Computed values

| Crystal | Space group | Case | Theory | Remark | Result | observed |
|---|---|---|---|---|---|---|
| (110) zinc blende aluminum arsenide surface | F-43m | 8.1-Å-thick slab | HSE06@PBE | - | electron affinity 3.9 eV | AlAs (F-43m): electron affinity 3.5 eV (300 K) |
| orthorhombic AlGaIn₃P₅ | Imm2 | - | DFT (PBEsol) | doubtful | static dielectric constant 13 | - |